Crystal, Case, Functional, Total platinum spin population [electrons], Total silicon spin population [electrons], Total tellurium spin population [electrons]
Si (elemental silicon), "Te substitutional neighboring a Pt substitutional, charge +1, spin 1/2, about Cs symmetry", r2SCAN on HSE06 geometries, 0.21, 0.78, 0.01